bare Mo(110), surface Mo atom (bonded to 10 Mo, and to C of the adsorbate; level with the adsorbate-free surface's top heavy atom; one of 8 alike) beside the adsorbed product of the step AlMe* → Al* + Me* (earlier: AlMe3 monomer dissociates at its bond to Me, then the fragment gives Me to the face), coverage 0.89 per nm²; r²SCAN ΔSCF on r²SCAN+rVV10 geometries (remark: its lab check passed, but had no case like this; the product may have lower forms); core-level Mo 3d5/2 binding energy (from the Fermi level, calibrated to one measured line) 227.74 eV; core-level Mo 3d5/2 binding-energy shift (relative to the substrate's own line) -0.16 eV; initial-state part of the Mo 3d5/2 shift (relative to the substrate's own line) -0.03 eV; final-state (screening) part of the Mo 3d5/2 shift (relative to the substrate's own line) -0.13 eV